DFT results

At the LAK on r2SCAN geometries level, an O atom (bonded to 1 Ga and 3 Zn; 3.98 Å from the defect) at interstitial H (charge +1; as a hydroxyl; nearest metals Zn at 2.4 Å, Ga at 2.4 Å, Zn at 2.6 Å, In at 2.7 Å and Ga at 3.3 Å) in a-In–Ga–Zn–O with cation ratio In:Ga:Zn = 1:1:4 (remark: such values missed their lab check; a learned potential made the glass; includes a lasting rearrangement of the glass; the sign means little, as η is near 1) shows a quadrupole coupling C_Q of ¹⁷O of 1.78 MHz.
At the r2SCAN with a full core hole level, the mean spectrum of 8 random O atoms in a-In–Ga–Zn–O with cation ratio In:Ga:Zn = 10:1:1 (defect-free, melt-quenched sample 6, broadened by 1 eV, energy scale aligned to the experimental peak of ZnO) (remark: not checked against measurements; a learned potential made the glass) shows a peak cross-section of the O K-edge absorption (1st of 2 peaks) of 0.95 Mb and a peak cross-section of the O K-edge absorption (2nd of 2 peaks) of 0.74 Mb.